OFR2 gives the (100) surface of TiMoCu (P4/nmm) (7.8 Å film) a theoretical bandgap of 0.00 eV. DFT (PBEsol) gives the (100) surface of Mg3Zn2 (Immm) (4.4 Å film) a theoretical bandgap of 0.00 eV. HSE12s predicts that the (110) facet of RhPt (I4₁/amd, #141) (9.5 Å film) has a theoretical bandgap of 0.00 eV. vdW-DF3-opt1 predicts that Pb₄CdS₅ (Immm, #71) has a theoretical bandgap of 0.58 eV. hybrid DFT (HSE06) gives the (010) facet of Mg₆S₅Se (C2/m, #12) (5.5 Å film) a theoretical bandgap of 1.55 eV. hybrid DFT (HSE06) predicts that a (100)-cut slab of Zr₂Co₂Sn (about 11 Å thick (on the ordered crystal's own axes), with Fe for the outermost Co) has a theoretical bandgap of 0.00 eV. DFT (r2SCAN) predicts that the (112̄0) facet of ZrNbW₂N₄ (P6̄m2, #187) (7.3 Å film) has a theoretical bandgap of 0.00 eV. hybrid DFT (HSE06) gives Cd₄SnSe₅ (I4/mmm, #139) a theoretical bandgap of 0.00 eV.